LAK predicts that B3 AlAs (+1.5% uniaxial strain along [110]) has an energy relative to the unstrained cell of 1.991 meV/atom and a uniaxial stress, positive in tension of 1.799 GPa.
r2SCAN+rVV10 predicts that RbTlSiSe3 [P1] has an energy of formation of -0.8 eV per atom.
HSE06 gives Rb2TaSBr5 [I4mm] a volume of 34 Å³ per atom.
PET-OMat-S (machine-learned potential) gives NiSnO3 [R3c] (remark: not the ground state) a volume of 11 Å³ per atom.